Computed values

We ran r2SCAN ΔSCF on r2SCAN+rVV10 geometries on a Cl atom (bonded to Si, and to Ga of the surface; Cl-Si 2.13 Å, Cl-surface Ga 2.53 Å; one of 2 alike) of intact adsorbed Si2Cl6 on clean (101̄0)-oriented GaN surface (at a coverage of 1.01/nm²) (remark: not checked against measurements; partly dissociated, with a bond stretched by over 18%; at best metastable, as a reacted form is lower) and found that its Cl 2p3/2 BE shift (reference: Cl attached to Si in Si₂Cl₆ vapor) is -1.07 eV, its ΔBE_initial(Cl 2p3/2) vs. Cl bonded to Si in Si₂Cl₆(g) is 0.60 eV and its screening contribution to the Cl 2p3/2 binding energy shift with respect to Cl bound to Si in gaseous Si₂Cl₆ is -1.67 eV. When a C atom (in C9H24N3Zr; bonded to 2 H, N and C; one of 3 alike) of the adsorbed product of the step O-H* + Zr(NEtMe)4 → O-Zr(NEtMe)3* + HNEtMe on hydroxylated hexagonal La2O3(0001), with 10.0 OH per nm² (coverage 0.83 per nm²) is calculated with PBEsol ΔSCF on r2SCAN+rVV10 geometries (remark: its lab check passed, but had no case like this; one of several forms of this termination; the surface is metastable, as it has a lower form; the product may have lower forms; a little less sure, as it converged slowly), the C 1s BE (vs. E_vac of the adsorbate-free surface, one-point calibration to experiment) is 289.40 eV. We ran optB88-vdW//rev-vdW-DF2 on atomic O adsorbed on Al-terminated γ-TiAl(110) precovered with 13.9 N per nm² (surface cell area 1.37 nm²) (remark: the same calculation in rev-vdW-DF2 missed its lab check on clean surfaces; the surface itself rearranges; the layer rearranges into a lower form than its reference; an adsorbed state may be short-lived; the layer has a lower arrangement that the search missed; may include a further rebuilding of the surface) and found that its formation energy relative to H₂O(g) and H₂(g) is -2.90 eV and its change in adsorption energy relative to the clean surface (positive = weaker binding) is -0.67 eV. When atomic N adsorbed on diamond(111), with one H on each top C atom (surface coverage 1.14 /nm²) is calculated with HSE06-D3//r2SCAN+rVV10 (remark: not checked against measurements; at best metastable, as a reacted form is lower in r2SCAN+rVV10), the adsorption energy (negative if bound) is -0.08 eV and the adsorption energy relative to ½ N₂ is 4.83 eV. When rock-salt ZnO co-doped with 8.33 at.% Li and 8.33 at.% Y (cation basis) (relaxed lattice parameters and positions (zero stress), one Zn₄₀Li₄Y₄O₄₈ SQS, no configurational averaging) is calculated with r2SCAN+rVV10 (remark: this method missed its lab check), the energy referenced to the wurtzite polymorph is 58.1 meV per formula unit. We ran rev-vdW-DF2 on RuCl2(CO)3 adsorbed on Ru(0001) precovered with 10.1 O per nm² (1.59 nm² cell) (remark: this method missed its lab check on clean surfaces; an adsorbed state may be short-lived; it may split as it lands; the clean surface's cell may differ in width; it binds differently on the clean surface) and found that its change in adsorption energy relative to the clean surface (positive = weaker binding) is 2.31 eV. We ran HSE06 on r2SCAN geometries on an O atom (bonded to 3 Ga; 2.64 Å from the defect) at an O vacancy holding one H (charge +1; as H on metal; the missing O was bonded to 2 Ga and 1 Zn; nearest metals Ga at 1.6 Å, Zn at 2.4 Å, Ga at 2.4 Å, Ga at 3.1 Å and Ga at 3.1 Å) in a-GaZnO (Ga:Zn = 2:1) (remark: such values missed their lab check; a learned potential made the glass) and found that its ¹⁷O quadrupole coupling C_Q (eQV_zz/h) is 5.16 MHz. We ran r2SCAN on an O atom (bonded to 3 In and 1 Zn; 2.61 Å from the defect) at an O vacancy holding one H (charge +1; as H on metal; the missing O was bonded to 3 In and 1 Zn; nearest metals In at 2.0 Å, In at 2.1 Å, Zn at 2.5 Å, In at 2.6 Å and Zn at 3.2 Å) in amorphous oxide with a metal composition of In:Ga:Zn = 2:1:3 (remark: such values missed their lab check; a learned potential made the glass) and found that its ¹⁷O quadrupole coupling C_Q (eQV_zz/h) is -3.11 MHz and its quadrupolar asymmetry parameter ηQ is 0.07. When the reaction H2* → 2 H* on Si-terminated NiSi2(111) precovered with 7.8 Cl per nm² (1.15 nm² cell) is calculated with rev-vdW-DF2 (remark: not checked against measurements), the ΔE_rxn (species adsorbed separately) is 0.32 eV. When Si-site Pt (PtSi) in ZrSi₂ (space group Cmcm) (lowest of the nonequivalent sites, elemental-reference or zero-vacancy-energy bounds for the rich limits, equilibrium with other compounds disregarded) is calculated with r2SCAN (remark: not checked against measurements), the defect formation energy of dissolved Pt, Zr-rich chemical potentials, bulk Pt reference is -1.88 eV and the defect formation energy of dissolved Pt, Si-rich chemical potentials, bulk Pt reference is -1.09 eV. When gaseous Ge(O)Me (name: methyloxogermanium) is calculated with binary-encounter-Bethe (BEB) theory on Hartree-Fock orbitals with an ωB97M-V threshold (remark: this method missed its lab check; its ionization threshold is unsure), the peak electron-impact total ionization cross section (TICS) is 7.40 Å². When AlP (F-43m) with 6.25% of the P atoms replaced by Te (1.5×10²¹ cm⁻³) (neutral dopants on a regular lattice, r2SCAN cell of the dopant-free crystal, SOC off) is calculated with TASK on r2SCAN geometries (remark: not checked against measurements), the Fermi energy EF above the conduction-band minimum (CBM) is 0.492 eV. We ran rev-vdW-DF2 on the band of the O-H stretch of OH bonded to Mo (one mode per cell) at the reacting site after the step O-MoCl4* + H2O → O-MoCl3(OH)* + HCl (earlier: MoCl5 binds at O-H and loses Cl as HCl) on surface-hydroxylated α-Al₂O₃(0001) with bridge-bonded OH at an areal density of 15.3 nm⁻² (cell area 1.4 nm²) (remark: the product may have lower forms) and found that its mean length of the bonds involved in the stretch is 0.980 angstrom. We ran r2SCAN+rVV10 with HSE06 band edges on B-site Mn (MnB) in hexagonal BN (under the most favourable growth conditions for the dopant, Δμ_Mn = -0.51 eV and Δμ_B = -1.77 eV relative to the elemental phases) (remark: not converged with the cell's size; not checked against measurements) and found that its energy of formation for net charge +1 with the electron chemical potential at the VBM is 1.72 eV, its energy of formation for net charge 0 with the electron chemical potential at the VBM is 3.92 eV, its energy of formation for net charge -1 with the electron chemical potential at the VBM is 7.46 eV, its energy of formation for net charge -2 with the electron chemical potential at the VBM is 12.84 eV and its defect formation enthalpy with the Fermi energy at midgap is 3.92 eV. When an O atom (bonded to 2 Ga and 1 Zn; 2.87 Å from the defect) at an O vacancy (charge 0; the missing O was bonded to 1 Ga and 2 Zn; nearest metals Zn at 1.5 Å, Ga at 1.7 Å, Zn at 1.9 Å, Ga at 3.2 Å and In at 3.6 Å) in amorphous oxide with a metal composition of In:Ga:Zn = 1:4:1 is calculated with LAK on r2SCAN geometries (remark: such values missed their lab check; a learned potential made the glass; includes a lasting rearrangement of the glass), the ¹⁷O quadrupole coupling C_Q (eQV_zz/h) is 4.35 MHz. When polar orthorhombic (Pca21) HfO2 with Mg on 3.12% of the cation sites and Ta on 6.25% of the cation sites (stress-free, one quasi-random Hf29Ta2MgO64 cell, lowest unconstrained path found for polarization reversal in 32 formula units) is calculated with r2SCAN+rVV10 (remark: not checked against measurements), the ferroelectric switching energy barrier is 56.0 meV per formula unit. When interstitial Au in beta-Ga2O3 (space group C2/m) is calculated with r2SCAN with HSE06 band edges (remark: a lower state may be missing; spin-orbit coupling matters here, and is left out; less sure for a partly filled d or f shell; a charge may not be stable; the host's gap may be too narrow), the (+/−) CTL above the VBM is 4.15 eV and the (+/−) CTL below the CBM is 0.04 eV. When an O atom (bonded to 1 Si at 1.73 Å, 1 Zr at 2.14 Å and 1 Hf at 2.14 Å; 5.4 Å from the defect's centre; 0.3 Å into the amorphous SiO2 from the interface) at interstitial H (charge -1; 0.4 Å into the amorphous SiO2 from the interface) in a stack of orthorhombic Hf₀.₅Zr₀.₅O₂(100) film on an amorphous SiO₂ substrate is calculated with PBEsol ΔSCF on HSE06 geometries (remark: atoms' shifts narrowly missed their lab check; one small model of the interface; the alloy is an ordered stand-in), the EB(O 1s, with defect) − EB(O 1s, same atom without defect) is -0.18 eV, the initial-state part of the defect-induced O 1s BE shift (same atom, with vs. without the defect) is -0.22 eV and the O 1s chemical shift due to final-state effects, relative to the same atom in the defect-free system is 0.04 eV. We ran RPBE//r2SCAN+rVV10 on the etch step (*Si)2SiCl2 + HCl(g) → (*Si)SiCl3 + *SiH (HCl breaking the Si-Si back bond; once the site has reacted with 1 Cl2) on Cl-terminated Si₀.₅Ge₀.₅(100)-(2×1) with one Cl per dimer atom (target Si starting with two Si–Cl bonds (2.04, 2.06 Å) and two Si–Si bonds (2.33, 2.33 Å), 2.33 Å bond severed, in-plane cell area 1.22 nm²) (remark: r2SCAN+rVV10 missed its lab check on barriers; includes the strain of a crowded layer; one random arrangement of the alloy) and found that its activation energy from the adsorbed state is 2.35 eV, its barrier height relative to the separated reactants is 2.43 eV, its ΔE‡_rev is 2.21 eV and its overall reaction barrier, taken as the greatest climb from any state to one after it is 2.43 eV. When gaseous RuCpH (name: (cyclopentadienyl)hydridoruthenium) is calculated with binary-encounter-Bethe (BEB) theory on G0W0 levels//ωB97X-D3(BJ) (remark: not checked against measurements), the total ionisation cross section σ_ion for 50 eV electrons is 19.3 Å², the total ionisation cross section σ_ion for 70 eV electrons is 20.0 Å², the total ionisation cross section σ_ion for 100 eV electrons is 19.3 Å², the total ionisation cross section σ_ion for 200 eV electrons is 15.2 Å², the total ionisation cross section σ_ion for 500 eV electrons is 8.91 Å² and the total ionisation cross section σ_ion for 1000 eV electrons is 5.40 Å². We ran r2SCAN on the vacancy-Si pair (VO–SiHf) in monoclinic HfO₂ (space group P2₁/c) (O site with 3 Hf ligands, mean bond length 2.08 Å, net spin moment 0 μB when the charge is +2 and 1 μB when it is +1) (remark: one charge is never the lowest (negative U); such barriers missed their lab check, and real ones can be far lower) and found that its classical thermal barrier for electron capture from the 1D configuration-coordinate model, starting charge state +2 is 0.00 eV and its Marcus electron-capture barrier, q = +2 is 0.00 eV. When carbon interstitial near the interface of nitrided SiO₂ on polar 4H-SiC surfaces (0.6 Å into the amorphous SiO2 from interface 2, the C face, (000-1), of 4H-SiC against nitrided SiO2, bonded to 1 N + 1 O + 1 Si at charge +2, bonded to 1 N + 1 O + 2 Si at charge -2) is calculated with HSE06 (remark: one site in one model; one charge is only metastable; includes a wider rearrangement of the stack; this method missed its lab check), the (-1/-2) charge transition level above the VBM of amorphous SiO₂ is 5.86 eV and the EC − Et (-1/-2, a-SiO₂) is 1.62 eV. We ran PBE0-D3(BJ)/SMD//B3LYP-D4 on the aqueous cleavage of the Ga-O bond of Ga(OH)2(H2O)-OZn(OH)(H2O)2 (a cluster model of an oxide of In, Ga, Zn or Sn, such as IGZO or ITO) by oxalic acid (1 M etchant, 3 extra explicit solvent waters, competing path to the lowest found, bond from metal to incoming group forms first) (remark: this method missed its lab check; rough, as a constrained structure stands in for a saddle; the metal has fewer neighbors than in many solids, so may react far more easily than its film; the metal may hold too few waters; ωB97M-V's barriers on metals are below measured ones; forms with a further bridge, which can be much lower, were left out) and found that its largest free energy barrier at 25 °C measured from the reactants or any preceding minimum is 41.0 kJ/mol. When C interstitial near the amorphous HfO₂/amorphous InGaZn₄O₇ interface (4.5 Å into the amorphous InGaZn4O7 from interface 2, bonded to 3 O at charge +4, bonded to 1 Ga + 2 O at charge +2) is calculated with r2SCAN (remark: one site in one model; a metastable level in HSE06; the glass itself may hold the carrier; includes a wider rearrangement of the stack; the defect moves or rebonds away from this site; not converged with the cell's size; the same calculation in HSE06 missed its lab check), the (+3/+2) charge transition level above the VBM of amorphous InGaZn₄O₇ is 0.80 eV.